Computed values

With r2SCAN+SOC, we obtain for Tl3CeBr2Cl6 [P2/m, No. 10] a spin splitting of the valence band of 0.00 meV, a spin-splitting coefficient α_VB of 0.00 eV Å, a conduction band spin-splitting energy of 0.00 meV and a spin-splitting parameter α of the conduction band of 0.00 eV Å.

Calculations on magnesium scandium zirconium nitride (MgScZr2N4) [Imma, No. 74] with r2SCAN yield an unscreened intraband plasma energy of 4.77 eV, a smallest eigenvalue of the unscreened plasma frequency tensor of 4.51 eV, a lowest plasmon energy of 1.77 eV, a spectral width of the transmission window above the plasmon of 1.03 eV, a solar absorptance of an opaque sample of 53 % and a T_vis of a 10 nm film of 92 %.

With r2SCAN, we obtain for CsRe(H3PO4)(HPO4)2 [P-1, No. 2] a stiffness matrix element C44 of 14.0 GPa, a stiffness matrix element C55 of 12.0 GPa, a stiffness matrix element C66 of 8.4 GPa, a stiffness matrix element C14 of -1.9 GPa, a stiffness matrix element C15 of 0.1 GPa and a stiffness matrix element C16 of -5.0 GPa.

With r2SCAN+rVV10 shifted to the HSE06 gap, we obtain for Rb2Y2HfS6 [C2/m] an absorption threshold for vertical transitions at α = 1 μm⁻¹ of 3.70 eV, a theoretical E_onset − E_g of 0.70 eV, an absorption threshold for vertical transitions at α = 10 μm⁻¹ of 3.89 eV, an optical absorption coefficient for vertical transitions at a wavelength of 589 nm of 0.00 per μm and an ideal solar cell efficiency for a 0.5 μm thick absorber with direct absorption only of 0.5 %.